First-principles data

Calculations on a neutral missing Co atom in tetragonal MnFeCoPd (space group P4mm, No. 99) (32-atom host supercell) with DFT-r2SCAN yield a density of electronic states g(E) within roughly 0.4 eV on either side of the Fermi level of 0.659 states/eV per atom, a spin polarisation of the electronic states near the Fermi level of -48.06 %, a cell spin magnetic moment of 66.1 μ_B and a largest atomic spin magnetic moment of 3.607 μ_B.
Calculations on V substituting for Sc (next to 3 Se) in Sc7Co2Se2 (space group Imm2) (1 in 21) with DFT-r2SCAN yield a density of electronic states g(E) within roughly 0.4 eV on either side of the Fermi level of 0.694 states/eV per atom, a spin polarisation of the electronic states near the Fermi level of -8.29 %, a cell spin magnetic moment of 0.612 μ_B and a largest atomic spin magnetic moment of 2.511 μ_B.
With HSE03, we obtain for Mg-site Pb (12-fold site) in hexagonal SrMg6Zn4 (space group P-6m2, No. 187) (on 1 of 18 sublattice sites) a density of electronic states g(E) within roughly 0.4 eV on either side of the Fermi level of 0.338 states/eV per atom.
Calculations on Pd-site Cd (next to 5 Pd and 5 Ti) in tetragonal Ti3Pd5 (space group P4/mmm, No. 123) (dopant: Cd, 10%) with r2SCAN+SOC yield a density of electronic states g(E) within roughly 0.4 eV on either side of the Fermi level of 0.717 states/eV per atom.
Calculations on cubic MgRuNiAl (space group F-43m, No. 216) with optB86b-vdW yield a density of electronic states g(E) within roughly 0.4 eV on either side of the Fermi level of 0.447 states/eV per atom.
With mTASK, we obtain for a neutral Au-on-Mn antisite in cubic MnAuCuAl (space group F-43m, No. 216) (32-atom host supercell) a density of electronic states g(E) within roughly 0.4 eV on either side of the Fermi level of 0.258 states/eV per atom, a spin polarisation of the electronic states near the Fermi level of -11.16 %, a cell spin magnetic moment of 30.24 μ_B and a largest atomic spin magnetic moment of 4.322 μ_B.
Calculations on Fe-site Co in tetragonal LaFeCN (space group P4/nmm, No. 129) (on 1 of 8 sublattice sites) with DFT-r2SCAN yield a density of electronic states g(E) within roughly 0.4 eV on either side of the Fermi level of 0.346 states/eV per atom.
With r2SCAN+D3(BJ)+SOC, we obtain for a neutral missing Se atom in monoclinic NbWS3Se (space group Pm, No. 6) (36-atom host supercell) a density of electronic states g(E) within roughly 0.4 eV on either side of the Fermi level of 0.338 states/eV per atom.
With PBEsol+SOC, we obtain for rhombohedral CeLuGa2O6 (space group R32, No. 155) a density of electronic states g(E) within roughly 0.4 eV on either side of the Fermi level of 0.681 states/eV per atom, a largest atomic spin magnetic moment of 0.901 μ_B and a highest atom-resolved orbital moment m_L in absolute value of 0.958 μ_B.
With DFT (LDA), we obtain for Zr substituting for In in InBi (space group P4/nmm) (1 in 16) a density of electronic states g(E) within roughly 0.4 eV on either side of the Fermi level of 0.457 states/eV per atom.
Calculations on trigonal Y6CoSn2 (space group P31m, No. 157) with DFT-HSE06 yield a density of electronic states g(E) within roughly 0.4 eV on either side of the Fermi level of 0.912 states/eV per atom.
With rMS-RPBEl, we obtain for fluorite-type PtSn2 (space group Fm-3m, No. 225) a density of electronic states g(E) within roughly 0.4 eV on either side of the Fermi level of 0.346 states/eV per atom.
Calculations on a neutral Al-on-Ge antisite in trigonal Y3CuAl3Ge2 (space group P31m, No. 157) (27-atom host supercell) with vdW-DF3-opt2 yield a density of electronic states g(E) within roughly 0.4 eV on either side of the Fermi level of 0.430 states/eV per atom.
With DFT (LDA), we obtain for trigonal SrPt2Si (space group P3212, No. 153) a density of electronic states g(E) within roughly 0.4 eV on either side of the Fermi level of 0.380 states/eV per atom.
Calculations on rhombohedral Y2Rh3Ge (space group R-3m, No. 166) with WC yield a density of electronic states g(E) within roughly 0.4 eV on either side of the Fermi level of 0.531 states/eV per atom.
With DFT-HSE06, we obtain for tetragonal Ta2MoZn (space group P4/mmm, No. 123) a density of electronic states g(E) within roughly 0.4 eV on either side of the Fermi level of 0.320 states/eV per atom.
With DFT-HSE06, we obtain for orthorhombic TaIr (space group Pmma, No. 51) a density of electronic states g(E) within roughly 0.4 eV on either side of the Fermi level of 0.616 states/eV per atom.
Calculations on a neutral missing Zn atom in monoclinic Mg5ZnIn2 (space group C2/m, No. 12) (32-atom host supercell) with DFT (LDA) yield a density of electronic states g(E) within roughly 0.4 eV on either side of the Fermi level of 0.375 states/eV per atom.
Calculations on a neutral Au-on-Rh antisite (11-fold site) in Ti3Rh4Au (space group R-3m) (32-atom cell) with r2SCAN+SOC yield a density of electronic states g(E) within roughly 0.4 eV on either side of the Fermi level of 0.734 states/eV per atom.
With LAK, we obtain for cubic Be7FeCu8 (space group Fd-3m, No. 227) (distant dopant pair) a density of electronic states g(E) within roughly 0.4 eV on either side of the Fermi level of 0.320 states/eV per atom, a spin polarisation of the electronic states near the Fermi level of -22.93 %, a cell spin magnetic moment of 6.074 μ_B and a largest atomic spin magnetic moment of 2.998 μ_B.
Calculations on a neutral Fe vacancy in FeMnAl2 (space group P4/mmm) (32-atom cell) with DFT-PBEsol yield a density of electronic states g(E) within roughly 0.4 eV on either side of the Fermi level of 0.844 states/eV per atom, a spin polarisation of the electronic states near the Fermi level of -46.92 %, a cell spin magnetic moment of 19.47 μ_B and a largest atomic spin magnetic moment of 2.226 μ_B.
With TASK, we obtain for Pt3SSe3Te2 (space group Cm) a density of electronic states g(E) within roughly 0.4 eV on either side of the Fermi level of 0.173 states/eV per atom.
Calculations on Ni-site Pd in monoclinic Sc3NiZn2 (space group C2/m, No. 12) (on 1 of 4 sublattice sites) with r2SCAN+rVV10 yield a density of electronic states g(E) within roughly 0.4 eV on either side of the Fermi level of 0.657 states/eV per atom.
With DFT-r2SCAN, we obtain for tetragonal Ba2PdAu3Ga4 (space group P-4m2, No. 115) a density of electronic states g(E) within roughly 0.4 eV on either side of the Fermi level of 0.488 states/eV per atom.